Calculated properties

At the DFT (r2SCAN) level, a native C interstitial next to a native C interstitial in cubic diamond (C) (charge 0, C1 symmetry, local vibrational mode: the highest of 5 found about its light atoms) (remark: the defect has a further local mode, which wasn't calculated) shows an isotope shift of the harmonic wavenumber (¹³C in place of ¹²C at both of the defect's C) of -34.1 cm-1 and an isotope shift of the harmonic wavenumber (¹³C in place of ¹²C at a C 1.28 Å from the defect's C) of -27.7 cm-1.

According to PBEsol ΔSCF on r2SCAN+rVV10 geometries, a surface Cu atom (bonded to 9 Cu, and to Hf of the adsorbate; level with the adsorbate-free surface's top heavy atom; one of 2 alike) beside intact adsorbed Hf(OtBu)4 on bare Cu(111) (coverage 0.67 per nm²) (remark: its lab check passed, but had no case like this) has a core-level Cu 2p3/2 binding energy (from the Fermi level, calibrated to one measured line) of 932.76 eV and a core-level Cu 2p3/2 binding-energy shift (relative to the substrate's own line) of -0.05 eV.

At the HSE06 ΔSCF on r2SCAN+rVV10 geometries level, a surface Ga atom (bonded to 3 O, and to N of the adsorbate; level with the adsorbate-free surface's top heavy atom) beside intact adsorbed SiMe3(NMe2) on bare β-Ga2O3(010) (coverage 0.73 per nm²) (remark: its lab check passed, but had no case like this; the surface is metastable, as it has a lower form; its calibration, in a metal, may not carry over) shows a core-level Ga 2p3/2 binding energy (from the vacuum level of the adsorbate-free surface, calibrated to one measured line) of 1123.03 eV.

At the rev-vdW-DF2//r2SCAN+rVV10 level, the reaction O-Zr(C5H5)(NMe2)2* + H2O → O-Zr(C5H5)(NMe2)(OH)* + HNMe2 (co-reactant's ligand exchange; following O-H* + ZrCp(NMe2)3 → O-Zr(C5H5)(NMe2)2* + HNMe2; the grafted Zr is bonded to two O of the surface) on a-InGaZnO₄ with 6.9 OH/nm² (1.16 nm² cell) (remark: r2SCAN+rVV10 missed its lab check on barriers; a higher saddle may lie on the way; a lower path may exist; one patch of a glass that a learned potential made; the saddle may be that of another motion) shows an activation barrier (from the adsorbed state) of 0.74 eV, a transition-state energy (relative to the separated reactants) of -0.14 eV and a reverse barrier (from the adsorbed products) of 0.87 eV.

At the DFT (r2SCAN) level, a Zn atom (bonded to 4 O; 2.43 Å from the defect) at interstitial H (charge -1; as a hydroxyl; nearest metals Zn at 2.4 Å, Ga at 2.5 Å, Ga at 2.6 Å, Zn at 2.7 Å and Ga at 3.0 Å) in amorphous Ga-Zn mixed oxide with a molar Ga-to-Zn ratio of 1:1 (remark: not checked against measurements; a learned potential made the glass; metals trap two of the electrons; includes a lasting rearrangement of the glass; without the cell's charged background, about 0.2 eV higher per unit of positive charge; with the core hole its sign may differ) shows an initial-state Zn 1s binding-energy shift (relative to its element's mean in the defect-free film) of -0.01 eV and an initial-state Zn 1s binding-energy shift (relative to the same atom without the defect) of 0.01 eV.

At the LAK on r2SCAN geometries level, an O atom (bonded to 1 In and 2 Ga; 2.79 Å from the defect) at an O vacancy holding one H (charge +1; as H on metal; the missing O was bonded to 3 Ga; nearest metals Ga at 1.9 Å, Ga at 1.9 Å, Ga at 2.6 Å, In at 3.2 Å and Ga at 3.3 Å) in amorphous In-Ga mixed oxide with a molar In-to-Ga ratio of 1:2 (remark: such values missed their lab check; a learned potential made the glass) shows a quadrupole coupling C_Q of ¹⁷O of 5.14 MHz.

At the r2SCAN on r2SCAN+rVV10 geometries level, the adsorbed product of the step H2 → H* + H* (H2 dissociates at a bond to H) on bare Pt(111) (coverage 0.94 per nm²) (remark: the program warned about the relaxation's electronic state; the product may have lower forms) shows a work function with the adsorbate of 5.73 eV.

According to PBE0-D3(BJ)//ωB97X-D3(BJ), the gas-phase dissociative electron attachment e⁻ + YPhCl2 → YCl2 + Ph⁻ (remark: not checked against measurements) has a thermochemical threshold energy at 0 K of 2.41 eV.

According to r2SCAN+rVV10, a C dangling bond (backed by three Si) near the interface of SiO2 on the polar faces of 4H-SiC (0.8 Å into the 4H-SiC from interface 2, the C face, (000-1), of 4H-SiC against SiO2, total charge 0, reaction: C-H + H2O → C-OH + H2) (remark: one path at one site in one model; a lower spin state wasn't relaxed; not checked against measurements) has an energy of the transition state relative to the neutral passivated site alone and H2O in the gas of 5.41 eV.

According to DFT (LDA), GaN:Sr,Ge (12.5 and 12.5 cat%, respectively), layered hexagonal structure with the layers fixed flat (stress-free, one quasi-random Ga36Sr6Ge6N48 cell) (remark: not checked against measurements) has an energy relative to the wurtzite phase of 415.5 meV per formula unit.

At the RPBE on rescaled r2SCAN geometries level, Br bound to the Os vacancy in AlOs (Pm3̄m, cubic) (Br next to 8 Al and 6 Os, including the vacancy's formation, Br taken from HBr with release of H2, removed Os referred to the pure element) (remark: not checked against measurements) shows a solution energy (without zero-point energy) of 4.26 eV and a solution energy (with zero-point energy from r2SCAN) of 4.26 eV.

At the DD-PBE0 on HSE06 geometries level, a Ga atom occupying a Zr lattice site next to a Ta atom occupying a Zr lattice site in monoclinic O₂Zr (charge -1, spin 1/2, about C1 symmetry, nucleus: Zr with 7 O at 2.04 to 2.28 Å, 3.42 Å from the atom with the most spin) shows a net spin on the atom (in its Voronoi cell) of 0.007 electrons.

At the DFT (PBEsol) level, Mo diffusion along the coincidence interface of Ru(0001) with Si-terminated 3C-SiC(111) (matched at 4:3 surface cells, rotated by 30°, SiC strained by 1.4% and 1.4%) (remark: the same calculation in r2SCAN missed its lab check; an idealized interface) shows an activation energy including any defect formation (along [2-1-10]) of 4.57 eV, an activation energy including any defect formation (along [01-10]) of 4.57 eV, an activation energy in the easiest direction minus the bulk's of -0.98 eV and an activation energy in the easiest direction minus the bulk's, plus the segregation energy of -1.45 eV.

According to optB86b-vdW, a parallel GaSe bilayer in AbbA AbbA stacking (at +4% biaxial strain, sites lettered from the bottom, anions in capitals) (remark: not checked against measurements; sensitive to the choice of valence shells) has an energy relative to AbbA BccB stacking of 86.79 meV per unit cell and an interlayer spacing between the facing atomic planes of 3.867 Å.

According to ωB97M-V/C-PCM//B3LYP-D4, the Si–H bond of SiH₂(GeH₃)–H, a SiGe cluster model, cleaved by acid hydrolysis with H₃O⁺ in water (3 further explicit waters, etchant at 1 mol/L, direct path with no adduct) (remark: this method missed its lab check; probably too high, as the hydronium must stay beside the bond) has a Gibbs energy barrier at 25 °C (largest rise from the reactants or any minimum reached first) of 131.3 kJ/mol and a log10 of the Eyring rate per bond in s⁻¹ (25 °C, 1 mol/L of etchant) of -10.2.

According to CCSD(T) with measured sublimation enthalpies, the reaction Ni(dmap)2(g) + Si2H6(g) → Ni(s) + 2 SiH3OCH(CH2N(CH3)2)(CH3)(g) (dmap: 1-dimethylamino-2-propoxide) has a reaction enthalpy at 298 K of -1.80 eV.

At the rev-vdW-DF2 level, the band of the C-H stretch of CH3 bonded to N (the higher in wavenumber of 2 such; one mode per cell) at the reacting site after the step Zr-O-H* + Hf(NMe2)4 → Zr-O-Hf(NMe2)3* + HNMe2 (earlier: ZrCl4 binds at O-H and loses Cl as HCl, then H2O replaces the grafted group's Cl with OH, releasing HCl (three times)) on α-cristobalite SiO₂(101) with a single-silanol density of 4.9 nm⁻² (1.6 nm² cell) (remark: not checked against measurements; the product may have lower forms) shows an infrared intensity (per cell, field normal to the surface) of 18 km/mol.

According to DFT (r2SCAN), F at the (112̄4)[11̄00] symmetric tilt boundary in hexagonal close-packed Ru (substituting for Ru, 3.1 solute atoms per nm²) has a shortest F-Ru distance of 2.05 Å, a Bader charge of the F solute of -0.71 e and an expansion normal to the boundary, relative to the clean one of -0.13 Å.

At the DFT (r2SCAN) level, an α-In₂Se₃-type monolayer of GaInSeTe₂ with Te-Ga-Se-In-Te stacking from the bottom (relaxed from a polar start, fourfold metal below and sixfold above) (remark: not checked against measurements) shows a valence band maximum relative to the vacuum above of -5.643 eV and a conduction band minimum relative to the vacuum above of -4.922 eV.

At the r2SCAN-D4//ωB97X-D3(BJ) level, the gas-phase protolysis MoCp2Cl2 + HCl → MoCpCl3 + CpH (remark: the same calculation in ωB97M-V missed its lab check on transition metals' reaction enthalpies) shows a reaction enthalpy at 298 K of 25.2 kJ/mol.

According to r2SCAN on r2SCAN+rVV10 geometries, an O atom (in C11H10Co2O5; bonded to C; O-C 1.14 Å) of the adsorbed product of the step CCTBA → CO* + C11H10Co2O5* (CCTBA dissociates at its Co-C bond) on uncovered (0001) face of cobalt (coverage 1.19 per nm²) (remark: the product may have lower forms) has a Bader charge of O (ground state) of -1.13 e.

At the DFT (r2SCAN) level, a Mg atom occupying a Ga lattice site next to a Si atom occupying a Ga lattice site in zinc-blende GaP (F4̄3m, cubic) (charge 0, Cs symmetry, local vibrational mode: the 2nd highest of 4 found about its light atoms) shows an isotope shift of the harmonic wavenumber (³⁰Si in place of ²⁸Si at the defect's Si) of -8.2 cm-1.

According to rev-vdW-DF2, the reaction Al(acac)I* → AlI* + acac* on Al-terminated NiAl(100) (acac: acetylacetonate) (remark: this method puts whole depositions too far uphill) has a reaction energy (each species adsorbed separately) of 0.03 eV.

According to rev-vdW-DF2 with HSE06 band edges, Mo on Cd's site in Mg3CdTe4 (P-43m) (an ordered alloy, with the pure elements as reservoirs) (remark: not checked against measurements) has a formation energy with Fermi level in mid gap of 3.70 eV and a most stable charge with Fermi level in mid gap of 1 e.

According to hybrid DFT (HSE06), a Sn atom occupying an In lattice site next to a native O interstitial in bixbyite In₂O₃ (charge 0, spin 1/2, on the In site with 6 O at a mean 2.19 Å, about C1 symmetry, nucleus: O with 1 Sn at 2.04 Å, 1 In at 2.11 Å and 1 O at 2.14 Å, part of the defect and with the most spin) (remark: this charge is never the stable one) has a principal ¹⁷O hyperfine value (smallest in size) of 52.6 MHz, a principal ¹⁷O hyperfine value (middle in size) of 54.6 MHz, a principal ¹⁷O hyperfine value (largest in size) of -234 MHz and a core-polarization part of the isotropic ¹⁷O hyperfine coupling of 83.2 MHz.

At the ωB97M-V/SMD//B3LYP-D4 with 12 explicit outer waters and a learned potential's vibrations level, the aqueous conversion of [Ge(C4H4O5)(OH)3]⁻ (trigonal bipyramidal, singlet, ligand bound by 1 alcohol O and 1 carboxyl O, protonated at carboxyl O) to [Ge(C4H3O5)(OH)2(H2O)]⁻ (octahedral, singlet, ligand bound by 1 alcohol O and 2 carboxyl O) (balanced by liquid water; ligand, in any protonation state: L-malate) (remark: not checked against measurements; unsure by about 10 kJ/mol) shows a standard Gibbs energy change at 25 °C of 4.0 kJ/mol.

According to ωB97X-D3(BJ), gaseous SiF3(hmds)⁺ (doublet, cation of: (bis(trimethylsilyl)amino)trifluorosilane) has a Hirshfeld charge on the central Si atom of 0.67 e, a Hirshfeld charge on each F atom of -0.14 e, a Hirshfeld charge on the bis(trimethylsilyl)amido ligand of 0.75 e, a Hirshfeld spin population on the central Si atom of 0.05, a Hirshfeld spin population on each F atom of 0.01 and a Hirshfeld spin population on the bis(trimethylsilyl)amido ligand of 0.93.

According to rev-vdW-DF2 with HSE06 band edges, a Nb atom occupying a Ge lattice site in cristobalite-like GeSe₂ (I4̄2d, tetragonal) (with the pure elements as reservoirs) (remark: not checked against measurements) has a formation energy with Fermi level in mid gap of -0.34 eV and a most stable charge with Fermi level in mid gap of 0.00 e.

At the HSE06 on r2SCAN+rVV10 geometries level, a HfSSe (S-Hf-Se from the bottom) on ZrS₂ bilayer in AbC BcA stacking (sites lettered from the bottom, anions in capitals, strained to a common lattice) (remark: not checked against measurements) shows a valence band maximum relative to the vacuum above (at Γ) of -6.361 eV, a share of the valence band maximum on layer 1 from the bottom of 0.00 %, a share of the valence band maximum on layer 2 from the bottom of 100 %, a conduction band minimum relative to the vacuum above (at M) of -5.176 eV, a share of the conduction band minimum on layer 1 from the bottom of 83 % and a share of the conduction band minimum on layer 2 from the bottom of 17 %.

According to optB88-vdW//rev-vdW-DF2, CH₃CH(CH₃)OH on Rh(111) with 2.5 Me-amd nm⁻² preadsorbed (1.57 nm² cell, Me-amd: N,N'-dimethylacetamidinate) (remark: the same calculation in rev-vdW-DF2 missed its lab check on clean surfaces) has an adsorption energy (negative if bound) of -1.01 eV.

According to DFT (r2SCAN), interstitially incorporated Sb in amorphous Cu₅₀Zr₅₀ (relaxed from the largest voids, mean over sites) (remark: not checked against measurements; a learned potential made the glass) has a solution energy (against bulk Sb) of -0.77 eV.

At the DFT (r2SCAN) level, B in place of Si at the MoSi₂(110) (tetragonal) / TiN(111) (Ti-terminated) coincidence interface (substituting on the most open Si site, one solute atom per 0.71 nm², matched at 4:9 surface cells, rotated by 0.1°, TiN strained by 0.9% and 0.6%) (remark: not checked against measurements; an idealized interface, with no sites tried inside the TiN) shows a segregation energy from a substitutional site in bulk MoSi2 (negative if bound) of -0.21 eV.